{"compound": "La2Ti4O11", "space_group": "No. 15", "method": "r2SCAN", "average Bader volume per La atom [Å³]": 18.1, "average Bader volume per Ti atom [Å³]": 7.1, "average Bader volume per O atom [Å³]": 13.7}
{"compound": "C20H10F10", "space_group": "P-1", "method": "HSE06", "computed band-gap energy [eV]": 2.4}
{"compound": "Li3InBr6", "space_group": "C2/c", "method": "r²SCAN+rVV10", "computed band-gap energy [eV]": 3.3}
{"compound": "Y8P3SeS4", "space_group": "No. 166", "method": "r2SCAN", "N_4d(E_F) of Y in states/(eV·Y atom)": 0.48, "N_3p(E_F) of P in states/(eV·P atom)": 0.057, "N_4p(E_F) of Se in states/(eV·Se atom)": 0.066, "N_3p(E_F) of S in states/(eV·S atom)": 0.058}
{"compound": "KNaLiPS4", "space_group": "No. 82", "method": "r2SCAN", "slope of E_g versus pressure [meV/GPa]": -30.7, "computed volume deformation potential of the band gap a_V [eV]": 0.85, "computed volume deformation potential of the minimum direct band gap [eV]": 0.85, "bulk modulus [GPa]": 27.7}
{"compound": "RbAgSe3", "space_group": "No. 15", "method": "HSE06", "computed band-gap energy [eV]": 1.1}
{"compound": "Sr2CrNpS6", "space_group": "No. 14", "method": "r2SCAN", "opposite-spin valence band edge below the VBM [eV]": 0.53, "opposite-spin conduction band edge above the CBM [eV]": 1.03}
{"compound": "HfNbSnC", "space_group": "No. 164", "method": "r2SCAN", "bandgap calculated with spin–orbit coupling (SOC) [eV]": 0.00}
{"compound": "RhPd2Cu", "space_group": "No. 123", "method": "r2SCAN", "C_abs/V of a small sphere in water (400–700 nm) [μm²/μm³]": 13, "C_abs/V of a small sphere in water (700–1350 nm) [μm²/μm³]": 2.8}
{"compound": "Sr6Mn5O15", "space_group": "No. 155", "method": "r²SCAN+U", "density of states effective mass for electrons [m_e]": 5.6, "effective density of states in the conduction band at 300 K [per cm³]": 3.3e+20, "energy difference from the first conduction band to the next with the same spin [eV]": 0.00, "valence band DOS mass [m_e]": 26, "effective density of states in the valence band at 300 K [per cm³]": 3.4e+21, "separation of the two highest valence bands in the VBM spin channel [eV]": 0.00}
{"compound": "CaCoGa3", "space_group": "No. 12", "method": "r2SCAN", "magnetic moment per atom [μB/atom]": 0.2}
{"compound": "Sr6PtAu3", "space_group": "No. 14", "method": "r2SCAN", "mean Bader charge on strontium atoms [e]": 1.27, "mean Bader charge on platinum atoms [e]": -2.14, "mean Bader charge on gold atoms [e]": -1.83}
{"compound": "Y3Rh8Pt", "space_group": "No. 166", "method": "r2SCAN", "G [GPa]": 65.6, "elastic modulus (E) [GPa]": 176, "Poisson's coefficient ν": 0.34, "density [g/cc]": 10.3, "bulk modulus [GPa]": 182, "A^U": 0.74}
{"compound": "Na3CuH4", "space_group": "No. 31", "method": "r2SCAN", "m_h* (∥ c) [m_e]": 0.65, "a-axis hole effective mass [m_e]": 4.2, "m_h* along b [m_e]": 6.8}
{"compound": "Cs2AmO2F4", "space_group": "No. 12", "method": "r2SCAN", "local magnetic moment on Am [μ_B]": 2.60, "local magnetic moment on O [μ_B]": -0.17}
{"compound": "FeCo4", "space_group": "I4/m", "method": "r2SCAN", "shortest Co–Co bond length [Å]": 2.43, "minimum iron–cobalt bond distance d_min [Å]": 2.43}
{"compound": "CaZn3Sn4O12", "space_group": "No. 204", "method": "r2SCAN", "stiffness matrix element C11 [GPa]": 341, "stiffness matrix element C12 [GPa]": 122, "stiffness matrix element C44 [GPa]": 73.0}
{"compound": "Hg2OsF8", "space_group": "No. 2", "method": "r2SCAN", "density of states effective mass for electrons [m_e]": 1.5, "effective density of states in the conduction band at 300 K [per cm³]": 4.7e+19, "energy difference from the first conduction band to the next with the same spin [eV]": 0.60, "hole effective mass [m_e]": 4.3, "valence band DOS mass [m_e]": 7.8, "effective density of states in the valence band at 300 K [per cm³]": 5.5e+20}
{"compound": "Mg2Au2Sb", "space_group": "No. 127", "method": "r2SCAN", "remark": "metallic, and in good metals electrons carry most of the heat", "B/G": 3.64, "P-wave velocity V_P [km s⁻¹]": 3.38, "sound velocity v_T (shear mode) [km s⁻¹]": 1.52, "Debye velocity [km s⁻¹]": 1.71, "θ_Debye [K]": 189, "lower limit of lattice thermal conductivity [W/mK]": 0.49}
{"compound": "Ti5Ga2Sb2", "space_group": "No. 64", "method": "r2SCAN", "plasma frequency ω_p [eV]": 1.88, "Fermi-surface rms average of v_F [×10⁵ m/s]": 1.95, "ρ_0λ product [×10⁻¹⁶ Ω m²]": 28.6, "minimum plasma frequency [eV]": 1.66, "maximum plasma frequency [eV]": 1.99, "ρλ product along the best axis [×10⁻¹⁶ Ω m²]": 25.7}
{"compound": "Cu2ZnNiTe4", "space_group": "I-42m", "method": "r²SCAN+rVV10", "magnetic moment per atom [μB/atom]": 0.0}
{"compound": "Sr3TeO4I2", "space_group": "No. 38", "method": "r2SCAN", "density of states effective mass for electrons [m_e]": 1.7, "effective density of states in the conduction band at 300 K [per cm³]": 5.4e+19, "energy separation to the next conduction band [eV]": 0.77, "hole effective mass [m_e]": 3.6, "valence band DOS mass [m_e]": 5.3, "effective density of states in the valence band at 300 K [per cm³]": 3.1e+20}
{"compound": "MnCoB", "space_group": "No. 69", "method": "r2SCAN", "unsigned quadrupole coupling constant (QCC) of Co [MHz]": 11.9, "highest pure quadrupole resonance frequency of cobalt [MHz]": 2.46, "principal component of the electric field gradient at the boron site [×10²¹ V/m²]": 0.83, "EFG asymmetry parameter η at the B site": 0.48, "unsigned quadrupole coupling constant (QCC) of B [MHz]": 0.819, "highest pure quadrupole resonance frequency of boron [MHz]": 0.425}
{"compound": "Ba8Sb5Br", "space_group": "No. 82", "method": "r²SCAN+rVV10", "Ba 5p orbital occupancy per atom": 6.0, "centre of gravity of the occupied Ba 5p states with respect to the top of the valence band [eV]": -13.53, "Sb 5s orbital occupancy per atom": 1.8, "centre of gravity of the occupied Sb 5s states with respect to the top of the valence band [eV]": -7.72, "Sb 5p orbital occupancy per atom": 5.0, "centre of gravity of the occupied Sb 5p states with respect to the top of the valence band [eV]": -0.93}